{"compound": "model SiOCH: methylated a-SiO2, 2.8 Si-CH3 nm⁻², 1.4 OH nm⁻²", "system": "reaction Ru(tmm)(CO)3 → Ru(tmm)(CO)2* + CO (Ru(tmm)(CO)3 = tricarbonyl(trimethylenemethane)ruthenium) at a full inhibitor layer of pivalic acid (bound by tBuCOOH + OH* → C5H9O2* + H2O; 0.7 per nm²), supercell area 1.45 nm², p_gas = 10 Pa", "method": "transition-state theory on rev-vdW-DF2//r²SCAN+rVV10", "remark": "not checked against measurements; a spectator ligand has slipped on or left its metal; from a constrained structure, not a true saddle; one patch of a glass that a learned potential made; the constraint may raise the top; the slab may have a lower form; the true top may be higher; with estimated vibrations", "log10(net TOF / s⁻¹) at 150 °C, without competing reactions": -24.8, "log10(net TOF / s⁻¹) at 250 °C, without competing reactions": -20.1, "log10(net TOF / s⁻¹) at 350 °C, without competing reactions": -17.0}
{"compound": "amorphous Si3N4 with surface densities of 4.3 NH2 and 4.3 NH per nm²", "system": "reaction SiMe2Cl2 → SiC2H6Cl* + Cl* (SiMe2Cl2 = dichlorodimethylsilane), supercell area 1.16 nm², p_gas = 10 Pa", "method": "transition-state theory on ωB97M-V//r²SCAN+rVV10", "remark": "r2SCAN+rVV10 missed its lab check on sticking probabilities; its edge-sharing tetrahedra may be unusually reactive; one patch of a glass that a learned potential made; the product can fall back, so it assumes a further step that takes 1 s; the slab has a lower form; with estimated vibrations", "log10(net TOF / s⁻¹) at 150 °C, without competing reactions": -5.0, "log10(net TOF / s⁻¹) at 250 °C, without competing reactions": -6.6, "log10(net TOF / s⁻¹) at 350 °C, without competing reactions": -7.7, "log10(net TOF / s⁻¹) at 450 °C, without competing reactions": -8.6}
{"compound": "hydroxylated monoclinic ZrO2(-111), with 4.5 bridging OH per nm²", "system": "reaction MoO2Cl2 → MoO2Cl* + Cl*, 1.33 nm² cell, gas at 10 Pa", "method": "transition-state theory on ωB97M-V//r²SCAN+rVV10", "remark": "r2SCAN+rVV10 missed its lab check on sticking probabilities; includes a rearrangement of the surface; other bonds change too; the product can fall back, so it assumes a further step that takes 1 s; with estimated vibrations", "log10(net TOF / s⁻¹) at 150 °C, without competing reactions": -1.1, "log10(net TOF / s⁻¹) at 250 °C, without competing reactions": -1.0, "log10(net TOF / s⁻¹) at 350 °C, without competing reactions": -0.9, "log10(net TOF / s⁻¹) at 450 °C, without competing reactions": -0.8}
{"compound": "amorphous Al2O3 with 7.2 OH/nm²", "system": "reaction C2H5* + H2 → C2H6 + H* at a full inhibitor layer of iodoethane (bound by EtI + H* → C2H5* + HI; 4.5 per nm²), supercell area 1.11 nm², p_gas = 10 Pa", "method": "transition-state theory on optB88-vdW//r²SCAN+rVV10", "remark": "r2SCAN+rVV10 missed its lab check on layers' densities and losses; one patch of a glass that a learned potential made; the slab has a lower form; with estimated vibrations", "log10(net TOF / s⁻¹) at 150 °C, without competing reactions": -39.1, "log10(net TOF / s⁻¹) at 250 °C, without competing reactions": -31.2, "log10(net TOF / s⁻¹) at 350 °C, without competing reactions": -25.9, "log10(net TOF / s⁻¹) at 450 °C, without competing reactions": -22.1}
{"compound": "bare (100) face of TiN", "system": "reaction Ru(chd)(CO)3 → C9H7O3Ru* + H* (by C-H scission, on the surface's metal atoms; Ru(chd)(CO)3 = tricarbonyl(1,3-cyclohexadiene)ruthenium) at a full inhibitor layer of butanal (bound by butanal → C4H7O* + ½ H2; 5.6 per nm²), less one molecule per cell,, supercell area 1.78 nm², p_gas = 10 Pa", "method": "transition-state theory on rev-vdW-DF2//r²SCAN+rVV10", "remark": "not checked against measurements; a product has no bond to the surface, and might desorb; assumes that the H is carried off; its electronic state is in doubt; with estimated vibrations", "log10(net TOF / s⁻¹) at 150 °C, without competing reactions": -23.5, "log10(net TOF / s⁻¹) at 250 °C, without competing reactions": -19.3, "log10(net TOF / s⁻¹) at 350 °C, without competing reactions": -16.5}
{"compound": "amorphous HfO2 with 6.7 OH/nm²", "system": "reaction O-[C3H9Si]* + Hf(NMe2)4 → O-Hf(NMe2)3* + [C3H9Si]NMe2 (Hf(NMe2)4 = tetrakis(dimethylamido)hafnium) at a full inhibitor layer of chlorotrimethylsilane (bound by SiMe3Cl + H* → SiC3H9* + HCl; 2.5 per nm²), supercell area 1.19 nm², p_gas = 10 Pa", "method": "transition-state theory on optB88-vdW//r²SCAN+rVV10", "remark": "not checked against measurements; an unconfirmed saddle; one patch of a glass that a learned potential made; other bonds change too; with estimated vibrations", "log10(net TOF / s⁻¹) at 150 °C, without competing reactions": -17.3, "log10(net TOF / s⁻¹) at 250 °C, without competing reactions": -15.5, "log10(net TOF / s⁻¹) at 350 °C, without competing reactions": -14.3}
{"compound": "bare Ru(0001) surface", "system": "reaction Hf(NMe2)4 → C8H23HfN4* + H* (by C-H scission; Hf(NMe2)4 = tetrakis(dimethylamido)hafnium) at a full inhibitor layer of iodoethane (bound by EtI → C2H4* + I* + ½ H2; 2.5 per nm²), less one molecule per cell,, supercell area 1.57 nm², p_gas = 10 Pa", "method": "transition-state theory on optB88-vdW//r²SCAN+rVV10", "remark": "not checked against measurements; assumes that the H is carried off; no path to this product was searched; the inhibitors move aside, over an unknown barrier; with estimated vibrations", "log10(net TOF / s⁻¹) at 150 °C, without competing reactions": 1.6, "log10(net TOF / s⁻¹) at 250 °C, without competing reactions": 0.0, "log10(net TOF / s⁻¹) at 350 °C, without competing reactions": -1.0}
{"compound": "bare W(110)", "system": "reaction HfCp(NMe2)3 → C11H22HfN3* + H* (by C-H scission; HfCp(NMe2)3 = (cyclopentadienyl)tris(dimethylamido)hafnium) at a full inhibitor layer of 1-hexyne (bound by BuCCH → C6H9* + ½ H2; 5.4 per nm²), less one molecule per cell,, 1.48 nm² cell, gas at 10 Pa", "method": "transition-state theory on r²SCAN+rVV10", "remark": "not checked against measurements; a product has no bond to the surface, and might desorb; an unconfirmed saddle; with estimated vibrations", "log10(net TOF / s⁻¹) at 150 °C, without competing reactions": -27.0, "log10(net TOF / s⁻¹) at 250 °C, without competing reactions": -23.2, "log10(net TOF / s⁻¹) at 350 °C, without competing reactions": -20.6}
{"compound": "bare Cu(111) surface", "system": "reaction MoCp2H2 → MoH2(C5H5)* + C5H5* (MoCp2H2 = bis(cyclopentadienyl)dihydridomolybdenum), supercell area 0.88 nm², p_gas = 10 Pa", "method": "transition-state theory on rev-vdW-DF2//r²SCAN+rVV10", "remark": "this method missed its lab check on sticking probabilities; a higher saddle may lie on the way; the product can fall back, so it assumes a further step that takes 1 s; the saddle covers only part of the step; with estimated vibrations", "log10(net TOF / s⁻¹) at 150 °C, without competing reactions": -5.5, "log10(net TOF / s⁻¹) at 250 °C, without competing reactions": -6.9, "log10(net TOF / s⁻¹) at 350 °C, without competing reactions": -7.9, "log10(net TOF / s⁻¹) at 450 °C, without competing reactions": -8.6}